Simulation summary

polar orthorhombic (Pca21) ZrO2 with Ce on 6.25% of the cation sites, (001)-oriented film at -2% biaxial strain, single Zr30Ce2O64 special quasirandom structure / r2SCAN+rVV10 / mean net Bader charge of Ce: 2.41 e / mean net Bader charge of Zr: 2.69 e / mean net Bader charge of O: -1.33 e
pristine W(110) compared with an amorphous Si3N4 surface carrying 4.3 NH2 and 4.3 NH groups per nm², initial uptake of tetraisopropoxohafnium after the inhibitor aniline (100 Pa; a full layer wherever it stays), 10 Pa precursor partial pressure / transition-state theory on r2SCAN+rVV10 (no better than guessing on published processes) (remark: this method missed its lab check on sticking probabilities; first steps on ideal surfaces, not a film's selectivity; one patch of a glass that a learned potential made; the slab has a lower form; this approach missed its lab check on selectivity; uptake on W(110) may be too high) / log10[uptake rate on W(110) / uptake rate on Si3N4] at 150 °C: 0.0 / log10[uptake rate on W(110) / uptake rate on Si3N4] at 250 °C: 0.0 / log10[uptake rate on W(110) / uptake rate on Si3N4] at 350 °C: 0.5
nitrogen–tellurium neutral-atom pair in isolation, pair energy minus the sum of the isolated-atom energies, lowest state found / scalar-relativistic MP2 (remark: not checked against measurements) / potential energy of interaction with the atoms 0.45 Å apart: 1035.6 eV / potential energy of interaction with the atoms 0.5 Å apart: 769.0 eV / potential energy of interaction with the atoms 0.6 Å apart: 436.7 eV / potential energy of interaction with the atoms 0.7 Å apart: 260.4 eV / potential energy of interaction with the atoms 0.8 Å apart: 162.7 eV / potential energy of interaction with the atoms 0.9 Å apart: 104.2 eV
a-InGaZnO4 (cooling rate 3 K/ps), O atom (bonded to 1 In and 2 Ga at 1.86 to 2.13 Å), quenched structure 7, no defects / r2SCAN (remark: such values missed their lab check; a learned potential made the glass) / ¹⁷O QCC (C_Q): 5.92 MHz / quadrupole asymmetry parameter η: 0.40